Calculated properties

We ran AM05 on Pb substituting for Ti (next to 2 C and 4 N) in Ti2CN (space group Pmmn) (6.25% Pb) and found that its D(E) averaged from about 0.4 eV below to about 0.4 eV above EF is 0.314 states/eV per atom. We ran r2SCAN+D3(BJ) on a Hg-for-Cd substitution in Sn₂CdAg₅ (space group Pmm2) (1 in 4) and found that its D(E) averaged from about 0.4 eV below to about 0.4 eV above EF is 0.260 states/eV per atom. When a P-for-S substitution (site 1 of 4) in WNbS₂Se₂ (space group Pm) (12.5% P) is calculated with r2SCAN+D3(BJ), the D(E) averaged from about 0.4 eV below to about 0.4 eV above EF is 0.476 states/eV per atom. When a neutral Se vacancy (site 3 of 4) in NbSeTe (space group P3m1) (36-atom cell) is calculated with PBE+D3(BJ), the D(E) averaged from about 0.4 eV below to about 0.4 eV above EF is 0.671 states/eV per atom. We ran PBEsol on AuIn2AgSn (space group Amm2) (remark: doubtful) and found that its D(E) averaged from about 0.4 eV below to about 0.4 eV above EF is 0.382 states/eV per atom. When the neutral Ge vacancy (site 8 of 9) in SnGe₉ (space group Cm) (30-atom cell) is calculated with r2SCAN, the D(E) averaged from about 0.4 eV below to about 0.4 eV above EF is 0.190 states/eV per atom. We ran PBE on sudburyite (PdSb) (space group P63/mmc) and found that its D(E) averaged from about 0.4 eV below to about 0.4 eV above EF is 0.440 states/eV per atom. When a Cl-for-S substitution (site 3 of 3) in ReMoS₃Te (space group P3m1) (16.7% Cl) is calculated with LDA, the D(E) averaged from about 0.4 eV below to about 0.4 eV above EF is 0.470 states/eV per atom. When a Cr-for-Mo substitution (site 3 of 3) in Mo₅W₂ (space group C2/m) (1 in 20) is calculated with r2SCAN, the D(E) averaged from about 0.4 eV below to about 0.4 eV above EF is 0.547 states/eV per atom. When a Ge-for-In substitution in InBP₂ (space group P3m1) (1 in 9) is calculated with PBEsol, the D(E) averaged from about 0.4 eV below to about 0.4 eV above EF is 0.201 states/eV per atom. When Sn₃Ge₄C₃ (space group Cm) is calculated with PBE (remark: doubtful), the D(E) averaged from about 0.4 eV below to about 0.4 eV above EF is 0.093 states/eV per atom. We ran MS2 on a neutral Li-on-Au antisite in Li3Au (space group Fm-3m) (32-atom cell) and found that its D(E) averaged from about 0.4 eV below to about 0.4 eV above EF is 0.339 states/eV per atom. We ran PBEsol on a neutral Al-on-Ga antisite (site 1 of 6) in Ga3AlN3As (space group P3m1) (48-atom cell) and found that its D(E) averaged from about 0.4 eV below to about 0.4 eV above EF is 0.134 states/eV per atom. When a Ga-for-Al substitution in AlRu (space group P4/mmm) (under +3% of biaxial strain in the (001) plane, 12.5% Ga) is calculated with PBEsol, the D(E) averaged from about 0.4 eV below to about 0.4 eV above EF is 0.742 states/eV per atom. When O substituting for N in MoN (space group P63/mmc) (25% O) is calculated with rSCAN, the D(E) averaged from about 0.4 eV below to about 0.4 eV above EF is 0.548 states/eV per atom. When Zr₂CN (space group P3̄m1) is calculated with PBEsol, the D(E) averaged from about 0.4 eV below to about 0.4 eV above EF is 0.230 states/eV per atom. When a neutral Ti-on-Hf antisite (site 1 of 2) in Hf3ZrTi2N6 (space group P-1) (24-atom cell) is calculated with PBEsol, the D(E) averaged from about 0.4 eV below to about 0.4 eV above EF is 0.379 states/eV per atom. When the neutral Ag vacancy in In₄CuAg (space group I422) (24-atom cell) is calculated with r2SCAN+SOC, the D(E) averaged from about 0.4 eV below to about 0.4 eV above EF is 0.383 states/eV per atom. We ran r2SCAN on Cu substituting for Ni in YNi2B2C (space group I4/mmm) (25% Cu) and found that its D(E) averaged from about 0.4 eV below to about 0.4 eV above EF is 0.441 states/eV per atom. We ran PBEsol on a S-for-Bi substitution in YLuAsBi (space group R3m) (25% S) and found that its D(E) averaged from about 0.4 eV below to about 0.4 eV above EF is 0.228 states/eV per atom. When BaNa₂NBr (space group P4/mmm) is calculated with TPSS, the D(E) averaged from about 0.4 eV below to about 0.4 eV above EF is 0.231 states/eV per atom. When an In-for-Sn substitution (site 2 of 2) in Sn₂SiGe₃ (space group P3m1) (25% In) is calculated with PBEsol, the D(E) averaged from about 0.4 eV below to about 0.4 eV above EF is 0.179 states/eV per atom. We ran r2SCAN on a Te-for-Se substitution (site 1 of 3) in Pt₂SSe₃ (space group P3m1) (1 in 12) and found that its D(E) averaged from about 0.4 eV below to about 0.4 eV above EF is 0.207 states/eV per atom. We ran PBEsol on a Mg-for-Ag substitution (site 1 of 2) in Cu₃Ag₂Se₄ (space group P4̄3m) (1 in 8) and found that its D(E) averaged from about 0.4 eV below to about 0.4 eV above EF is 0.612 states/eV per atom. We ran PBE on a NiAs-type CrSb(112̄0) slab (6.0 Å film) and found that its D(E) averaged from about 0.4 eV below to about 0.4 eV above EF is 0.668 states/eV per atom, its spin polarization near the Fermi level is 26.11 % and its largest local magnetic moment (spin contribution) is 3.361 μ_B. We ran PBEsol on NbTa₂Hf₂C₅ (space group C2/m) and found that its D(E) averaged from about 0.4 eV below to about 0.4 eV above EF is 0.287 states/eV per atom. We ran PBEsol on Sn₃Si₂Ge (space group I4̄m2) and found that its D(E) averaged from about 0.4 eV below to about 0.4 eV above EF is 0.121 states/eV per atom and its energy of mixing ΔE_mix (reference states: SnGe and SnSi, both in space group I4̄m2) is 13.28 meV/atom. We ran PBEsol on a neutral N-on-C antisite in Nb3CN2 (space group P-6m2) (24-atom cell) and found that its D(E) averaged from about 0.4 eV below to about 0.4 eV above EF is 0.344 states/eV per atom. We ran PBEsol on Al₆NbTa (space group Cmmm) (under -0.75% of biaxial strain in the (010) plane ({001} on the underlying tetragonal axes)) and found that its D(E) averaged from about 0.4 eV below to about 0.4 eV above EF is 0.165 states/eV per atom. When Si4GeC3 (space group P-43m) is calculated with RPBE+D3 (remark: doubtful), the D(E) averaged from about 0.4 eV below to about 0.4 eV above EF is 0.118 states/eV per atom. When a neutral Li vacancy (12-fold site) in Li15Si4 (space group I-43d) (38-atom cell) is calculated with PBEsol (remark: doubtful), the D(E) averaged from about 0.4 eV below to about 0.4 eV above EF is 0.315 states/eV per atom. When a Hf-for-La substitution in CaCu5-type Cu₅La (16.7% Hf) is calculated with r2SCAN, the D(E) averaged from about 0.4 eV below to about 0.4 eV above EF is 0.564 states/eV per atom.